We ran r2SCAN+rVV10 on BrGaY in P-3m1, #164 and found that its interband onset is 0.53 eV, its sunlight absorbed by an opaque piece is 61 %, its daylight through a 10 nm film is 35 %, its width of hyperbolic range is 0.00 eV and its mean interband ε2 from 800 to 2500 nm is 4.3.
When BaCu2Sb2Se6 in P-1, #2 is calculated with r2SCAN+rVV10, the mean Bader charge (Ba) is 1.49 e, the mean Bader charge (Cu) is 0.37 e, the mean Bader charge (Sb) is 0.98 e and the mean Bader charge (Se) is -0.70 e.
When WRu3Si2 in P4/mmm is calculated with r2SCAN, the nearest neighbours (Ru–Si) is 2.46 Å and the nearest neighbours (W–Ru) is 2.76 Å.
We ran r2SCAN on TaV2Sn in P4/mmm and found that its absorption of a small sphere in water (400 to 700 nm) is 11 μm²/μm³ and its absorption of a small sphere in water (700 to 1350 nm) is 3.7 μm²/μm³.
When GaI4U in C2/m, #12 is calculated with r2SCAN+rVV10, the magnetic moment is 0.50 μB per atom.
We ran r2SCAN+U on FeO6Ra2Th in Fm-3m, #225 and found that its states at Fermi level with spin-orbit coupling is 0.16 per eV per atom.
When TiW4Si10 in I4/mmm is calculated with r2SCAN, the plasma frequency is 3.07 eV, the rms Fermi velocity is 5.35 ×10⁵ m/s, the resistivity times mean free path is 29.9 ×10⁻¹⁶ Ω m², the lowest plasma frequency is 1.18 eV, the highest plasma frequency is 3.67 eV and the resistivity times mean free path along best axis is 21.1 ×10⁻¹⁶ Ω m².
We ran HSE06 on BaMnCl6 in C2/c and found that its sizes of the largest moments within atomic spheres (Mn) is 3.16 μB.
When AgSe2 in Pa-3 is calculated with r2SCAN, the wavelength (dip in reflectance) is 670 nm and the reflectance (dip in reflectance) is 10 %.
When Al3Ge3Hf2 in P-4m2, #115 is calculated with r2SCAN (remark: metallic, and in good metals electrons carry most of the heat), the bulk over shear modulus is 2.94, the longitudinal sound speed is 4.52 km/s, the transverse sound speed is 2.19 km/s, the mean sound speed is 2.46 km/s, the Debye temperature is 285 K and the minimum lattice thermal conductivity is 0.75 W/(m K).
When Co4Ga5Zn in P4/mmm, #123 is calculated with r2SCAN, the calculated band gap is 0.00 eV.
We ran r2SCAN on Ca2Ni4As3P in P-4m2 and found that its formation energy is -0.75 eV per atom.
We ran r2SCAN on Al4CuPd3 in R3, #146 and found that its states at the Fermi level per eV per atom of its element (Pd 4d) is 0.12, its states at the Fermi level per eV per atom of its element (Cu 3d) is 0.070 and its states at the Fermi level per eV per atom of its element (Al 3p) is 0.20.
We ran r2SCAN+rVV10 on C32H28Br2CuN4 in P-1, #2 and found that its energy above hull is 183 meV/atom, its cohesive energy is 5.09 eV/atom and its density is 1.74 g/cm³.
When F8SrY2 in C2/m, #12 is calculated with r2SCAN + SOC, the r2SCAN gap with the coupling is 7.90 eV.
When CdHgSSe in R3m, #160 is calculated with r2SCAN + SOC, the valence spin splitting is 4 meV, the valence spin splitting coefficient α is 0.09 eV Å, the conduction spin splitting is 1 meV and the conduction spin splitting coefficient α is 0.52 eV Å.
We ran r2SCAN+rVV10 on Ca2ZnSb in Amm2 and found that its elastic constant (C11) is 83.0 GPa, its elastic constant (C12) is 25.1 GPa, its elastic constant (C13) is 26.0 GPa, its elastic constant (C22) is 78.5 GPa, its elastic constant (C23) is 20.7 GPa and its elastic constant (C33) is 90.3 GPa.
We ran r2SCAN on GdZnSbO in P4/nmm and found that its electron density of states mass is 0.59 m_e, its effective density of conduction states at 300 K is 1.1e+19 per cm³, its distance to the next conduction band of its spin is 0.00 eV, its hole mass is 0.33 m_e, its hole density of states mass is 2.4 m_e and its effective density of valence states at 300 K is 9.1e+19 per cm³.
When Al2NbPt3 in P4/mmm, #123 is calculated with r2SCAN, the width of hyperbolic range is 0.00 eV and the mean interband ε2 from 800 to 2500 nm is 36.
We ran r2SCAN on Al3Sr2Zn5 in P-4m2, #115 and found that its electrons per atom (filled shells, Zn 3d) is 10, its band centre from the Fermi level (filled shells, Zn 3d) is -7.39 eV, its electrons per atom (filled shells, Al 3p) is 2.8 and its band centre from the Fermi level (filled shells, Al 3p) is -2.63 eV.
We ran r2SCAN+rVV10 shifted to the HSE06 gap on C12H10O2PbS2 in P21/c and found that its refractive index at long wavelengths is 2.15, its electronic permittivity is 4.63, its refractive index at 589 nm is 2.32, its birefringence at long wavelengths is 0.302, its birefringence at 589 nm is 0.354 and its onset of direct absorption at 1 per μm is 2.36 eV.
When F4FeRb in Pbcm, #57 is calculated with r2SCAN+U, the gap slope with pressure is -17.7 meV/GPa, the calculated gap slope with log volume is 0.75 eV, the calculated least direct gap slope with log volume is 0.75 eV, the log moment slope with log volume is -0.01 and the hydrostatic bulk modulus is 42.7 GPa.
We ran r2SCAN+rVV10 on C24H22K2O12P4 in P-1, #2 and found that its bulk modulus is 22 GPa.
When AgHg2BS4 in Pmn21 is calculated with r2SCAN, the hole mass (along b) is 0.83 m_e, the hole mass (along c) is 1.4 m_e and the hole mass (along a) is 1.5 m_e.